Relaxed structures from a DFT study of these cases:
- an O vacancy with 2 N in place of 2 O beside it near the interface of amorphous Al2O3 on amorphous InGaZnO4
- an O vacancy near the interface of amorphous Al2O3 on amorphous InGaZnO4

They can include metastable forms and reference structures, such as a clean host or a free molecule. Learned potentials proposed many of the starting structures, and made any amorphous part.

A periodic cell (Al52Ga20In20N2O155Zn20, charge +5, net moment 1 μB), relaxed in r2SCAN:
269
Lattice="11 0 0 0 11 0 0 0 25.6374" pbc="T T T"
Ga 8.159 3.732 0.222
O 7.566 9.453 0.231
O 0.231 9.863 0.201
In 2.537 3.954 0.568
O 5.65 7.137 0.606
Zn 3.474 0.544 0.729
Zn 6.871 0.132 0.83
In 3.562 7.545 1.045
Ga 5.631 5.283 1.139
O 1.399 7.703 1.078
In 9.396 9.063 1.065
O 5.821 3.205 1.194
O 8.963 5.199 1.162
In 10.991 6.128 1.23
O 3.788 5.405 1.33
O 3.298 9.796 1.601
O 0.231 0.93 1.698
O 2.987 2.186 1.698
Zn 0.07 2.844 1.662
O 9.117 2.987 1.654
Zn 1.423 9.611 1.823
O 0.934 4.455 2.195
O 5.724 0.28 2.423
O 8.699 10.603 2.427
O 9.626 7.487 2.511
Ga 5.775 2.12 2.622
O 6.37 5.556 2.879
Ga 10.282 0.246 3.113
Zn 8.392 5.852 3.052
O 4.281 7.707 3.077
Ga 2.824 2.031 3.515
O 0.349 9.701 3.465
In 4.201 9.88 3.529
Zn 8.873 2.895 3.625
O 1.024 6.701 3.649
O 7.207 2.058 3.761
O 4.584 2.693 3.937
Zn 4.975 4.715 4.028
Ga 1.33 4.875 4.012
Ga 10.704 7.953 3.97
O 2.844 0.363 4.22
Zn 2.845 7.125 4.248
In 7.3 10.921 4.163
O 9.376 4.597 4.273
In 5.98 7.347 4.33
O 1.577 3.023 4.375
O 10.093 1.472 4.46
O 5.948 9.404 4.541
O 3.193 5.206 4.611
O 7.902 6.911 4.973
O 2.899 8.825 5.131
Zn 1.521 10.167 5.063
O 8.749 10.084 5.437
O 6.189 4.254 5.544
Ga 5.668 2.472 5.573
Zn 0.15 2.98 5.714
O 10.629 8.16 5.757
O 0.858 4.968 5.945
O 6.557 0.949 5.952
In 8.296 5.013 5.98
O 5.038 6.851 6.175
In 9.723 0.586 6.451
In 2.783 4.172 6.494
In 8.625 8.276 6.56
O 4.111 2.446 6.652
Zn 0.283 6.604 6.761
O 0.768 10.791 6.751
In 3.847 8.348 6.942
O 9.708 2.671 7
Zn 2.722 0.975 7.096
O 1.504 2.581 7.209
O 4.118 10.453 7.327
Zn 5.702 5.451 7.392
O 9.388 6.37 7.366
O 1.704 7.759 7.632
In 6.315 10.885 7.694
O 7.436 4.486 7.809
O 7.035 8.887 7.81
Ga 0.766 9.359 7.941
O 8.416 0.463 8.118
O 4.034 4.609 8.158
In 8.076 2.589 8.486
Ga 4.382 2.725 8.597
O 6.063 1.925 8.651
O 10.087 9.111 8.725
In 0.258 3.084 8.816
Zn 8.608 5.568 8.989
O 3.28 1.209 9.131
O 4.187 8.374 9.054
Ga 3.844 10.273 9.243
O 5.97 6.142 9.34
O 1.924 9.819 9.382
O 9.441 3.848 9.61
Zn 2.206 7.706 9.59
In 6.297 8.207 9.638
O 10.874 1.231 9.716
O 5.639 10.478 9.896
In 9.322 10.91 9.95
O 1.751 3.938 9.98
Zn 1.6 0.575 10.128
Ga 4.527 5.292 10.112
Ga 9.95 7.938 10.234
O 8.306 7.062 10.254
O 4.534 3.422 10.41
O 0.467 6.983 10.398
Zn 6.087 1.406 10.589
O 8.046 1.507 10.58
O 3.153 6.454 10.718
Ga 2.878 3.013 11.208
O 9.674 9.408 11.392
In 1.266 5.401 11.533
Zn 7.253 5.925 11.541
In 9.27 2.815 11.589
O 2.214 1.398 11.73
O 3.464 9.4 11.806
O 5.345 5.871 11.93
Ga 4.247 7.52 11.91
O 5.952 8.466 11.88
O 0.021 3.675 12.11
O 5.253 1.373 12.316
Zn 5.057 10.445 12.253
O 8.181 4.488 12.357
O 2.79 4.231 12.566
O 10.156 1.12 12.818
Ga 0.987 1.284 13.064
Ga 9.933 9.088 13.18
Zn 4.341 4.921 13.346
Ga 2.382 9.152 13.297
O 0.639 8.323 13.406
O 3.286 7.367 13.456
O 8.422 7.819 13.479
O 0.596 5.636 13.623
Ga 6.669 8.528 13.623
Ga 5.956 2.125 13.796
Al 0.126 3.992 13.813
O 7.81 2.255 13.916
O 1.579 10.773 13.923
Al 7.907 4.072 14.036
O 6.353 10.305 13.971
O 5.96 3.984 14.204
O 1.047 2.595 14.358
Al 0.764 7.014 14.624
O 9.633 9.978 14.744
In 9.323 1.032 14.771
O 9.625 3.888 14.865
O 7.675 5.544 15.048
O 5.774 7.684 15.032
Al 8.617 7.007 15.065
O 3.192 9.233 15.11
Al 3.788 7.502 15.246
O 4.219 5.679 15.264
O 5.321 1.451 15.444
Al 5.94 5.339 15.62
O 10.29 7.274 15.572
Al 1.988 10.405 15.624
Al 6.212 10.915 15.618
O 2.074 6.738 15.732
O 3.141 3.356 15.847
Al 1.575 2.469 16.063
Al 2.654 5.061 16.069
O 7.789 0.5 16.241
O 8.196 8.315 16.215
Al 9.917 8.969 16.242
O 2.315 0.927 16.377
O 10.588 1.791 16.431
O 0.878 4.243 16.404
O 0.594 9.601 16.418
Al 10.26 3.533 16.479
Al 4.551 2.628 16.554
Al 6.564 8.115 16.828
O 5.617 9.715 16.762
O 5.521 4.061 16.96
O 6.41 6.359 17.107
O 3.998 7.647 17.279
O 7.652 2.905 17.806
Al 4.267 9.28 17.788
O 2.784 10.096 17.836
Al 7.816 1.063 17.866
O 2.778 5.201 17.875
O 4.189 1.858 18.087
O 1.508 2.499 18.135
Al 1.077 9.494 18.108
Al 2.586 0.93 18.248
Al 5.978 5.162 18.247
O 10.051 3.421 18.262
Al 2.805 6.886 18.337
O 10.107 8.965 18.424
N 7.601 3.895 18.549
Al 1.379 4.283 18.5
Al 10.851 1.731 18.617
O 1.335 7.818 18.565
O 6.946 8.511 18.613
O 6.382 0.523 18.652
O 9.289 0.743 18.73
O 0.82 0.112 18.837
O 0.133 5.557 18.801
Al 10.653 7.267 19.11
Al 9.557 4.826 19.249
O 8.887 6.503 19.164
Al 4.976 1.397 19.615
O 4.703 9.198 19.564
Al 6.401 9.986 19.604
Al 9.479 10.205 19.612
Al 7.379 7.191 19.725
N 5.991 5.902 19.915
O 3.224 0.692 20.046
O 3.441 6.705 20.009
O 1.851 4.217 20.314
O 0.367 1.863 20.436
O 5.883 2.72 20.544
O 7.958 10.129 20.472
Al 4.929 7.568 20.622
Al 1.002 0.123 20.715
O 1.997 9.54 20.85
O 5.551 0.173 20.891
O 10.82 7.329 20.883
O 9.633 4.524 20.95
O 10.45 10.237 21.035
Al 5.843 4.463 21.097
Al 2.834 5.47 21.108
Al 3.748 10.163 21.075
O 6.7 8.098 21.214
Al 1.243 2.963 21.447
Al 1.234 8.136 21.685
O 4.175 4.493 21.781
Al 10.932 5.692 21.823
Al 6.528 1.509 21.898
O 4.094 8.488 21.896
O 1.697 6.393 22.086
Al 7.57 9.479 22.086
O 8.159 2.262 22.294
Al 8.727 4.124 22.439
O 7.056 4.792 22.379
O 0.959 0.347 22.514
O 2.569 2.381 22.529
O 0.447 4.024 22.612
O 3.821 10.896 22.827
Al 10.513 10.216 22.868
Al 4.003 3.24 23.032
O 9.644 5.897 23.036
O 9.01 9.028 22.981
O 6.884 10.935 22.971
O 5.514 2.298 23.171
O 0.585 8.762 23.245
Al 2.396 0.773 23.331
O 4.95 6.427 23.437
Al 4.141 7.942 23.564
Al 6.487 5.779 23.764
Al 9.231 7.424 23.788
Al 5.287 10.78 23.824
Al 8.686 1.701 23.907
O 9.945 0.489 24.159
O 9.272 3.525 24.17
O 7.533 7.141 24.222
Al 0.08 3.906 24.328
O 5.354 9.077 24.279
O 2.784 8.057 24.652
O 3.991 3.386 24.769
O 2.087 0.502 24.995
Al 1.004 8.343 24.984
Al 5.638 2.557 25.09
O 6.623 4.626 25.122
O 7.488 1.953 25.217
O 0.953 5.119 25.223
Al 6.545 8.209 25.24
O 5.184 0.75 25.315
O 0.491 2.526 25.317
O 10.22 7.578 25.252
Al 0.375 0.7 25.499

A periodic cell (Al52Ga20In20N2O155Zn20, charge +6), relaxed in r2SCAN:
269
Lattice="11 0 0 0 11 0 0 0 25.6374" pbc="T T T"
O 0.244 9.879 0.239
Ga 8.215 3.745 0.321
O 7.553 9.471 0.281
In 2.528 3.946 0.576
O 5.649 7.134 0.645
Zn 3.504 0.543 0.727
Zn 6.931 0.226 0.781
Ga 5.637 5.269 1.145
O 8.921 5.298 1.122
In 3.549 7.519 1.056
O 1.388 7.695 1.12
In 9.393 9.082 1.086
O 5.836 3.219 1.22
In 10.928 6.13 1.194
O 3.791 5.386 1.374
O 3.315 9.8 1.627
O 0.345 0.946 1.75
O 3.043 2.191 1.709
O 9.069 2.747 1.651
Zn 10.99 2.868 1.662
Zn 1.435 9.616 1.846
O 0.887 4.47 2.217
O 5.794 0.301 2.436
O 8.735 10.635 2.463
Ga 5.758 2.135 2.634
O 9.622 7.523 2.551
O 6.36 5.552 2.916
Zn 8.407 5.832 2.975
Ga 10.323 0.285 3.112
O 4.277 7.694 3.103
Ga 2.817 2.026 3.507
O 0.363 9.72 3.505
In 4.236 9.89 3.525
Zn 8.836 2.873 3.561
O 1.015 6.726 3.747
O 7.124 2.145 3.885
O 4.563 2.724 3.948
Zn 4.934 4.721 4.009
Ga 1.29 4.883 4.015
Ga 10.687 7.987 4.001
O 9.364 4.573 4.236
Zn 2.838 7.135 4.248
In 7.318 10.926 4.154
O 2.891 0.378 4.261
In 6.009 7.336 4.318
O 1.603 3.033 4.401
O 10.085 1.488 4.487
O 5.975 9.39 4.526
O 3.167 5.222 4.616
O 7.915 6.908 5.012
O 2.918 8.826 5.133
Zn 1.55 10.181 5.058
O 8.748 10.069 5.45
Ga 5.702 2.446 5.532
O 6.149 4.279 5.602
Zn 0.13 2.939 5.686
O 10.619 8.163 5.809
O 6.549 0.905 5.966
O 0.823 4.934 5.959
In 8.335 5.014 5.952
O 5.054 6.846 6.176
In 2.768 4.116 6.448
In 9.726 0.565 6.46
O 4.126 2.412 6.634
In 8.61 8.274 6.583
O 0.774 10.777 6.749
Zn 0.29 6.585 6.752
In 3.847 8.319 6.949
O 9.71 2.665 7.019
Zn 2.73 0.946 7.064
O 1.494 2.54 7.188
Zn 5.704 5.403 7.335
O 4.108 10.417 7.335
O 9.398 6.341 7.38
O 1.711 7.737 7.626
In 6.307 10.864 7.704
O 7.45 4.483 7.787
O 7.02 8.867 7.827
Ga 0.753 9.333 7.919
O 8.415 0.439 8.125
O 4.023 4.584 8.118
In 8.078 2.559 8.494
O 6.066 1.916 8.647
Ga 4.377 2.698 8.564
O 10.074 9.088 8.709
In 0.249 3.074 8.791
Zn 8.601 5.548 8.991
O 3.265 1.19 9.115
O 4.165 8.355 9.08
O 5.923 6.127 9.238
Ga 3.822 10.262 9.248
O 1.901 9.796 9.378
O 9.426 3.842 9.609
Zn 2.192 7.694 9.589
In 6.288 8.19 9.645
O 10.864 1.225 9.696
O 5.62 10.467 9.888
O 1.735 3.925 9.97
In 9.32 10.902 9.961
Zn 1.581 0.561 10.115
Ga 4.502 5.266 10.059
O 8.29 7.036 10.246
Ga 9.939 7.926 10.22
O 4.521 3.404 10.37
O 0.456 6.962 10.374
Zn 6.082 1.394 10.583
O 8.04 1.505 10.575
O 3.137 6.429 10.702
Ga 2.878 2.987 11.175
O 9.664 9.388 11.38
In 1.237 5.38 11.525
In 9.268 2.804 11.601
Zn 7.283 5.966 11.621
O 2.211 1.384 11.714
O 3.455 9.38 11.8
O 5.348 5.832 11.861
Ga 4.236 7.508 11.886
O 5.95 8.412 11.851
O 0.031 3.652 12.12
O 5.222 1.393 12.291
Zn 4.991 10.471 12.278
O 8.198 4.494 12.352
O 2.828 4.231 12.527
O 10.16 1.095 12.781
Ga 0.992 1.271 13.06
Ga 9.931 9.09 13.175
Zn 4.346 4.95 13.349
Ga 2.368 9.122 13.292
O 3.308 7.324 13.442
O 0.629 8.295 13.379
O 8.393 7.833 13.453
O 0.624 5.61 13.61
Ga 6.638 8.535 13.608
Ga 5.944 2.134 13.772
Al 0.119 3.975 13.84
O 7.8 2.251 13.865
O 6.288 10.312 13.928
O 1.565 10.747 13.901
Al 7.926 4.072 14.032
O 5.95 3.984 14.189
O 1.047 2.571 14.359
Al 0.751 6.994 14.611
In 9.332 1.054 14.738
O 9.62 9.984 14.733
O 9.618 3.879 14.825
O 7.638 5.572 14.993
Al 8.588 7.024 15.044
O 5.75 7.72 15.026
O 3.176 9.212 15.08
O 4.221 5.657 15.282
Al 3.788 7.486 15.252
O 5.275 1.457 15.401
O 10.266 7.274 15.532
Al 5.934 5.28 15.637
Al 1.982 10.395 15.611
Al 6.136 10.914 15.58
O 2.066 6.726 15.711
O 3.108 3.358 15.867
Al 1.524 2.472 16.094
Al 2.621 5.054 16.095
O 7.74 0.509 16.17
O 8.182 8.322 16.212
Al 9.917 8.959 16.227
O 2.279 0.921 16.354
O 10.464 1.811 16.425
O 0.798 4.214 16.404
O 0.588 9.588 16.405
Al 4.528 2.621 16.552
Al 10.124 3.553 16.551
Al 6.542 8.117 16.822
O 5.593 9.728 16.761
O 5.566 3.996 16.996
O 8.23 3.943 17.061
O 6.376 6.354 17.084
O 3.979 7.641 17.279
Al 7.871 0.824 17.825
Al 4.258 9.27 17.81
O 2.781 10.098 17.81
O 2.684 5.188 17.886
O 4.213 1.805 18.064
O 1.542 2.46 18.125
Al 1.076 9.499 18.098
Al 2.601 0.918 18.24
N 7.956 4.444 18.167
Al 6.078 5.126 18.257
Al 2.783 6.867 18.343
O 10.265 3.398 18.434
O 10.108 8.988 18.425
Al 1.232 4.261 18.472
O 1.346 7.846 18.588
O 6.916 8.524 18.608
O 6.423 0.533 18.653
O 9.308 0.743 18.746
Al 10.908 1.724 18.713
O 0.065 5.636 18.705
O 0.824 0.091 18.872
Al 10.655 7.31 19.139
Al 9.558 4.867 19.274
O 8.897 6.602 19.279
Al 4.989 1.415 19.617
O 4.69 9.21 19.585
Al 6.396 9.983 19.644
Al 9.515 10.198 19.652
Al 7.361 7.23 19.762
N 6.01 5.905 19.917
O 3.245 0.689 20.046
O 3.437 6.698 20.005
O 1.755 4.253 20.313
O 0.408 1.826 20.492
O 5.932 2.753 20.507
O 7.977 10.12 20.476
Al 4.908 7.563 20.633
Al 1.029 0.102 20.759
O 5.578 0.2 20.886
O 10.869 7.328 20.907
O 2.016 9.539 20.883
O 9.639 4.555 20.977
Al 5.849 4.482 21.113
Al 2.811 5.462 21.089
Al 3.754 10.166 21.091
O 10.466 10.233 21.077
O 6.668 8.146 21.22
Al 1.241 2.977 21.471
Al 1.272 8.131 21.727
O 4.164 4.495 21.76
Al 6.551 1.535 21.909
Al 10.948 5.697 21.852
O 4.082 8.472 21.92
O 1.725 6.387 22.125
Al 7.58 9.495 22.107
O 8.18 2.277 22.319
O 7.064 4.809 22.398
O 2.576 2.393 22.542
Al 8.741 4.147 22.47
O 0.981 0.331 22.557
O 0.446 4.025 22.641
O 3.843 10.906 22.831
Al 10.53 10.219 22.91
Al 4.003 3.268 23.042
O 9.014 9.036 23.008
O 6.884 10.944 22.977
O 9.659 5.907 23.071
O 5.525 2.345 23.156
Al 2.42 0.784 23.348
O 0.6 8.761 23.278
O 4.953 6.411 23.486
Al 4.146 7.93 23.59
Al 6.498 5.772 23.799
Al 9.227 7.43 23.815
Al 5.298 10.781 23.841
Al 8.712 1.728 23.939
O 9.966 0.505 24.199
O 9.287 3.532 24.211
O 7.529 7.15 24.253
O 5.355 9.078 24.304
Al 0.086 3.914 24.351
O 2.791 8.053 24.689
O 4.001 3.41 24.78
O 2.113 0.51 25.013
Al 1.009 8.351 25.015
Al 5.67 2.606 25.084
O 6.63 4.593 25.138
O 7.484 1.945 25.221
O 0.963 5.132 25.238
O 5.191 0.781 25.311
O 10.223 7.612 25.272
Al 6.546 8.219 25.278
O 0.529 2.546 25.355
Al 0.409 0.715 25.533

A periodic cell (Al52Ga20In20N2O155Zn20, charge +6), relaxed in r2SCAN:
269
Lattice="11 0 0 0 11 0 0 0 25.6374" pbc="T T T"
O 5.624 6.981 0.177
O 0.322 9.912 0.224
O 7.588 9.516 0.341
Ga 8.412 3.957 0.466
In 2.574 3.923 0.618
Zn 3.559 0.53 0.692
Zn 7.311 0.351 0.952
In 3.608 7.509 1.001
O 1.489 7.745 1.072
In 9.467 9.081 1.098
O 5.729 3.154 1.211
Ga 5.642 5.161 1.22
O 9.076 5.468 1.236
In 0.069 6.184 1.311
O 3.82 5.406 1.387
O 3.39 9.768 1.531
O 9.083 2.695 1.598
O 0.408 0.962 1.748
O 3.067 2.146 1.69
Zn 0.007 2.873 1.701
Zn 1.513 9.653 1.853
O 0.981 4.43 2.225
O 5.843 0.26 2.344
O 8.79 10.691 2.411
Ga 5.764 2.075 2.634
O 9.702 7.627 2.604
O 6.406 5.565 2.886
O 4.398 7.702 2.995
Ga 10.387 0.301 3.117
Zn 8.505 5.924 3.085
In 4.317 9.872 3.448
Ga 2.852 2.011 3.497
Zn 8.854 2.894 3.539
O 0.446 9.756 3.5
O 1.062 6.713 3.63
O 7.181 2.071 3.812
O 4.598 2.688 3.949
Ga 1.378 4.873 4.021
Ga 10.8 8.027 4.034
Zn 5.014 4.702 4.059
O 2.949 0.327 4.151
Zn 2.919 7.124 4.153
In 7.37 10.926 4.176
O 9.414 4.546 4.283
O 1.665 3.014 4.418
In 6.04 7.334 4.352
O 10.117 1.491 4.478
O 6.028 9.391 4.507
O 3.235 5.227 4.617
O 7.965 6.882 4.974
O 2.991 8.792 5.086
Zn 1.662 10.189 5.069
O 8.809 10.052 5.433
Ga 5.708 2.435 5.556
O 6.209 4.228 5.567
Zn 0.137 2.98 5.673
O 10.706 8.175 5.83
O 0.88 4.943 5.925
O 6.583 0.908 5.965
In 8.322 4.971 5.975
O 5.122 6.835 6.2
In 9.772 0.564 6.449
In 2.8 4.112 6.462
In 8.667 8.254 6.581
O 4.137 2.404 6.653
O 0.83 10.77 6.742
Zn 0.315 6.555 6.765
In 3.863 8.294 6.931
O 9.732 2.645 7.02
Zn 2.719 0.949 7.121
O 1.507 2.553 7.197
O 4.135 10.409 7.327
Zn 5.726 5.395 7.398
O 9.424 6.336 7.361
O 1.748 7.7 7.629
In 6.326 10.842 7.694
O 7.458 4.467 7.815
O 7.065 8.855 7.834
Ga 0.775 9.291 7.877
O 8.435 0.427 8.101
O 4.043 4.581 8.156
In 8.077 2.553 8.469
O 6.069 1.879 8.649
Ga 4.391 2.683 8.584
O 10.108 9.071 8.708
In 0.254 3.042 8.794
Zn 8.655 5.535 8.981
O 4.207 8.316 9.049
O 3.277 1.171 9.141
Ga 3.843 10.22 9.225
O 1.927 9.768 9.345
O 5.992 6.058 9.438
O 9.439 3.81 9.605
Zn 2.197 7.682 9.597
In 6.299 8.151 9.641
O 10.864 1.208 9.747
O 5.615 10.436 9.932
In 9.318 10.873 9.934
O 1.727 3.891 9.986
Zn 1.583 0.504 10.109
Ga 4.471 5.237 10.095
O 8.308 7.025 10.241
Ga 9.948 7.902 10.221
O 4.52 3.369 10.404
O 0.469 6.962 10.438
Zn 6.081 1.389 10.585
O 8.034 1.463 10.57
O 3.123 6.409 10.72
Ga 2.857 2.935 11.175
Zn 7.157 5.798 11.41
O 9.662 9.372 11.386
In 1.273 5.361 11.549
In 9.245 2.797 11.558
O 2.154 1.343 11.726
O 3.409 9.333 11.802
Ga 4.202 7.458 11.936
O 5.902 8.428 11.893
O 5.282 5.831 11.974
O 10.919 3.774 12.125
Zn 5.047 10.374 12.143
O 5.223 1.301 12.301
O 8.039 4.384 12.336
O 2.762 4.133 12.549
O 10.077 1.136 12.833
Ga 0.912 1.247 13.04
Ga 9.872 9.019 13.169
Zn 4.307 4.819 13.326
Ga 2.315 9.111 13.278
O 3.196 7.345 13.478
O 8.382 7.749 13.478
O 0.573 8.263 13.458
Ga 6.641 8.488 13.617
Ga 5.899 2.029 13.796
Al 0.07 3.982 13.828
O 0.765 5.551 13.768
O 1.471 10.717 13.895
O 7.738 2.207 14.023
Al 7.812 4.022 14.033
O 6.375 10.267 13.983
O 5.862 3.883 14.247
O 0.927 2.542 14.354
Al 0.748 6.983 14.698
O 9.529 9.939 14.721
In 9.255 0.992 14.801
O 9.557 3.932 14.86
Al 8.557 6.91 15.048
O 5.687 7.672 15.028
O 7.549 5.488 15.054
O 3.094 9.202 15.144
O 4.134 5.64 15.232
Al 3.75 7.479 15.23
O 5.241 1.365 15.44
O 10.224 7.206 15.583
Al 1.848 10.353 15.59
Al 6.188 10.861 15.619
Al 5.832 5.214 15.66
O 3.022 3.276 15.787
O 2.034 6.742 15.891
Al 2.581 4.991 16.007
Al 1.443 2.421 16.052
O 8.104 8.219 16.188
Al 9.803 8.912 16.189
O 7.711 0.448 16.357
O 2.165 0.863 16.375
O 0.805 4.219 16.445
O 0.457 9.582 16.428
O 10.512 1.811 16.462
Al 4.443 2.566 16.487
Al 10.155 3.569 16.483
Al 6.442 7.994 16.753
O 5.583 9.679 16.774
O 5.306 4.025 16.984
O 6.28 6.24 17.154
O 4.002 7.65 17.274
Al 4.184 9.307 17.729
O 2.796 5.129 17.828
O 2.665 10.036 17.875
Al 7.665 0.959 18.004
O 4.075 1.773 18.014
O 7.142 2.699 18.019
O 1.414 2.468 18.143
Al 2.658 6.862 18.112
Al 0.938 9.457 18.122
Al 2.469 0.866 18.207
O 9.775 3.421 18.22
Al 5.655 5.132 18.329
Al 1.405 4.245 18.501
O 1.207 7.761 18.484
O 6.917 8.332 18.511
O 10.037 8.931 18.503
Al 10.728 1.753 18.574
O 6.232 0.298 18.836
O 9.211 0.741 18.76
N 7.047 3.68 18.797
O 0.721 0.109 18.856
O 0.128 5.463 18.878
Al 10.591 7.197 19.132
O 8.848 6.389 19.201
Al 9.569 4.742 19.399
Al 4.863 1.324 19.508
Al 6.459 9.67 19.509
O 4.667 9.251 19.574
Al 9.465 10.213 19.624
Al 7.336 7.099 19.696
O 7.788 3.728 19.764
O 3.303 6.718 19.841
O 3.319 0.537 20.024
N 5.848 6.009 19.996
O 1.887 4.156 20.291
O 0.323 1.908 20.438
Al 4.77 7.597 20.434
O 7.915 10.114 20.388
O 5.776 2.207 20.636
Al 0.843 0.167 20.723
O 1.797 9.508 20.766
O 10.748 7.325 20.903
Al 2.78 5.489 21.005
Al 3.481 9.996 21.022
O 9.755 4.559 21.106
O 6.616 8.23 21.079
O 10.324 10.332 21.109
Al 1.256 2.966 21.477
Al 5.715 5.346 21.729
Al 1.142 8.124 21.692
O 4.111 4.584 21.798
O 3.934 8.377 21.812
Al 10.976 5.7 21.894
Al 6.681 1.81 22.046
O 1.694 6.417 22.038
Al 7.555 9.53 22.023
O 0.992 0.362 22.49
O 2.65 2.367 22.479
O 8.296 2.417 22.467
O 6.649 0.019 22.564
Al 8.802 4.28 22.617
O 7.169 4.99 22.639
O 3.839 10.849 22.624
O 0.572 4.048 22.693
Al 10.5 10.296 22.934
Al 4.027 3.301 23.035
O 8.957 9.145 23.015
O 9.739 5.969 23.136
O 5.213 6.454 23.125
O 5.626 2.553 23.234
Al 2.459 0.776 23.27
O 0.551 8.79 23.251
Al 4.217 7.906 23.488
Al 5.26 10.795 23.705
Al 9.326 7.531 23.826
Al 8.833 1.866 24.097
O 5.463 9.082 24.098
O 10.036 0.576 24.226
Al 6.575 5.917 24.161
O 9.387 3.637 24.35
O 7.657 7.275 24.307
Al 0.212 3.972 24.41
O 2.861 8.01 24.573
O 4.021 3.505 24.767
O 2.167 0.486 24.927
Al 1.065 8.38 25
O 5.079 0.793 25.117
Al 5.68 2.542 25.108
O 7.475 1.821 25.21
Al 6.602 8.339 25.247
O 6.793 4.621 25.327
O 1.054 5.2 25.287
O 10.309 7.671 25.278
O 0.641 2.575 25.371
Al 0.506 0.742 25.552
